Within r2SCAN ΔSCF, an In atom (with a share of the trapped electrons; neighbours O at 2.11, 2.16 and 2.19 Å; nearest metal In at 2.77 Å; 4.14 Å from the defect) at interstitial H (charge -1; as a hydroxyl; nearest metals In at 2.4 Å, In at 2.5 Å, In at 2.6 Å, Ga at 2.9 Å and In at 2.9 Å) in amorphous In-Ga oxide (In:Ga = 3:1) (remark: not checked against measurements; a learned potential made the glass; it may ionize in a larger cell; metals trap two of the electrons, and in HSE06 such forms are almost never as stable as charge +1; without the cell's charged background, about 0.2 eV higher per unit of positive charge) is found to have an In 3d chemical shift in binding energy, referenced to the average of all In sites in the defect-free film of -0.55 eV. A Bi atom occupying an In lattice site in c-diindium trioxide (charge +2, on the In site with 6 O at 2.18 Å, atom: In with 6 O at 2.10 to 2.30 Å, 3.4 Å from the defect) was studied in PBEsol ΔSCF on r2SCAN geometries (remark: such values missed their lab check, which had only other elements), where its In 3d binding energy shift with respect to the corresponding site in the pristine bulk equals 0.79 eV and its ΔE_B(In 3d) relative to the perfect-crystal In site average equals 0.80 eV. An In atom (neighbours O at 2.08, 2.19, 2.23, 2.27 and 2.34 Å; H at 1.84 Å; nearest metal In at 3.25 Å; 1.84 Å from the defect) at interstitial H (charge -1; as H on metal; nearest metals In at 1.8 Å, In at 2.1 Å, In at 2.8 Å, In at 2.8 Å and In at 2.8 Å) in amorphous In-Ga-Zn oxide (In:Ga:Zn = 10:1:1) was studied in LAK ΔSCF on r2SCAN geometries (remark: not checked against measurements; a learned potential made the glass; usually not the lowest form at this charge; without the cell's charged background, about 0.2 eV higher per unit of positive charge), where its In 3d chemical shift in binding energy, referenced to the average of all In sites in the defect-free film equals 0.04 eV. Within LAK ΔSCF on r2SCAN geometries, an In atom (with a share of the trapped electrons; neighbours O at 2.29, 2.41 and 2.50 Å; nearest metal Zn at 3.04 Å; 2.51 Å from the defect) at interstitial H (charge -1; as a hydroxyl; nearest metals In at 2.5 Å, In at 2.7 Å, Zn at 2.8 Å, In at 2.8 Å and In at 3.1 Å) in reduced-density amorphous InGaZnO4 (ρ = 5.24 g cm⁻³) (remark: not checked against measurements; a learned potential made the glass; metals trap two of the electrons, and in HSE06 such forms are almost never as stable as charge +1; includes a lasting rearrangement of the glass; without the cell's charged background, about 0.2 eV higher per unit of positive charge) is found to have an In 3d chemical shift in binding energy, referenced to the average of all In sites in the defect-free film of -0.29 eV. An In atom (with a share of the trapped electrons; neighbours O at 2.16, 2.22, 2.25, 2.32 and 2.33 Å; nearest metal In at 2.88 Å; 1.8 Å from the defect) at an O vacancy (charge 0; the missing O was bonded to 3 In; nearest metals In at 1.7 Å, In at 1.8 Å, In at 2.2 Å, In at 3.2 Å and Ga at 3.6 Å) in amorphous InGaZnO_x (In/Ga/Zn molar ratio 3/1/1) was studied in LAK ΔSCF on r2SCAN geometries (remark: not checked against measurements; a learned potential made the glass), where its In 3d chemical shift in binding energy, referenced to the average of all In sites in the defect-free film equals -0.37 eV. Within HSE06 ΔSCF on r2SCAN geometries, an In atom (neighbours O at 2.04, 2.07, 2.11, 2.17 and 2.56 Å; nearest metal Ga at 3.22 Å; 2.47 Å from the defect) at an O vacancy (charge +2; the missing O was bonded to 3 In; nearest metals In at 2.1 Å, In at 2.4 Å, In at 2.5 Å, Ga at 3.1 Å and Zn at 3.5 Å) in amorphous In-Ga-Zn oxide (In:Ga:Zn = 5:1:3) (remark: not checked against measurements; a learned potential made the glass; without the cell's charged background, about 0.2 eV higher per unit of positive charge) is found to have an In 3d chemical shift in binding energy, referenced to the average of all In sites in the defect-free film of 0.36 eV. An In atom (with a share of the trapped electrons; neighbours O at 2.07, 2.17 and 2.24 Å; nearest metal In at 2.91 Å; 1.82 Å from the defect) at an O vacancy (charge 0; the missing O was bonded to 2 In, 1 Ga and 1 Zn; nearest metals In at 1.8 Å, In at 1.9 Å, Ga at 2.2 Å, Zn at 2.5 Å and Ga at 3.6 Å) in amorphous InGaZnO_x (In/Ga/Zn molar ratio 1/3/2) was studied in LAK ΔSCF on r2SCAN geometries (remark: not checked against measurements; a learned potential made the glass), where its In 3d chemical shift in binding energy, referenced to the average of all In sites in the defect-free film equals -0.39 eV. Within r2SCAN ΔSCF on HSE06 geometries, an In atom (bonded to 6 O at 2.10 to 2.37 Å; 2.9 Å from the defect's centre; 0.6 Å into the amorphous Al2O3 from the interface) at an O vacancy with added N (charge +2; spin moment 1 μB; 2.5 Å into the amorphous Al2O3 from the interface) in a stack of amorphous InGaZnO4 with an amorphous Al2O3 overlayer (remark: atoms' shifts narrowly missed their lab check; one small model of the interface; the mean of any spin-split line; includes a wider rearrangement of the stack; atoms move off their sites) is found to have an In 3d core-level shift (CLS) referenced to the same atom in the defect-free cell of 0.73 eV.